1. NiAgCu2 (R3m): PBEsol electronic density of states near the Fermi level (within about 0.2 eV) 0.542 states/eV per atom, mean magnitude of the group velocity on the Fermi surface 5.328 10⁵ m/s, spin polarization ratio near the Fermi energy -18.67 %, Voigt–Reuss–Hill shear modulus 56.26 GPa, Young's modulus (Voigt–Reuss–Hill average) 151.4 GPa, elastic constant C11 261.7 GPa
2. CrIr (P-6m2): r2SCAN electronic density of states near the Fermi level (within about 0.2 eV) 0.855 states/eV per atom, mean magnitude of the group velocity on the Fermi surface 4.235 10⁵ m/s
3. (311) NiGe2 surface (Fm-3m), 8.5 Å slab: GAM electronic density of states near the Fermi level (within about 0.2 eV) 0.415 states/eV per atom
4. (100) Ag2Zn3Ga2 surface (C2/m), 17.3 Å slab: r2SCAN electronic density of states near the Fermi level (within about 0.2 eV) 0.300 states/eV per atom
5. (0001) TiAl surface (R-3m), 9.1 Å slab: r²SCAN+D3(BJ)-ATM electronic density of states near the Fermi level (within about 0.2 eV) 0.405 states/eV per atom
6. Cu3Sn, (001) film, about 10 Å thick, with Ti for the outermost Sn: r2SCAN electronic density of states near the Fermi level (within about 0.2 eV) 0.670 states/eV per atom
7. Pt2Cu (Pnma), (001) surface, 4.1 Å film: r2SCAN electronic density of states near the Fermi level (within about 0.2 eV) 1.240 states/eV per atom
8. (101) MgZr2Ir3 surface (P4/mmm), 12.4 Å slab: r2SCAN electronic density of states near the Fermi level (within about 0.2 eV) 0.467 states/eV per atom
9. Ir4Rh (I4/m), (110) surface, 4.3 Å film: r²SCAN+SOC electronic density of states near the Fermi level (within about 0.2 eV) 1.665 states/eV per atom
10. WMoIrAg (Pmma): OFR2 electronic density of states near the Fermi level (within about 0.2 eV) 0.583 states/eV per atom
11. Y2PdAg (P4/mmm): r2SCAN electronic density of states near the Fermi level (within about 0.2 eV) 0.723 states/eV per atom, mean magnitude of the group velocity on the Fermi surface 5.200 10⁵ m/s
12. (100) RbAgInCl6 surface (C2), 10.4 Å slab: PBEsol electronic density of states near the Fermi level (within about 0.2 eV) 0.522 states/eV per atom
13. LaRhPtAl2 (P4/nmm), (100) surface, 8.7 Å film: r2SCAN electronic density of states near the Fermi level (within about 0.2 eV) 0.658 states/eV per atom
14. La3AgAl3Ge2 (P-62m): r²SCAN+SOC electronic density of states near the Fermi level (within about 0.2 eV) 0.458 states/eV per atom
15. (110) ScZrIrAg surface (F-43m), 7.0 Å slab: optB88-vdW electronic density of states near the Fermi level (within about 0.2 eV) 0.767 states/eV per atom
16. (001) Mg8Ga surface (I4/mmm), 6.6 Å slab: PBEsol electronic density of states near the Fermi level (within about 0.2 eV) 0.614 states/eV per atom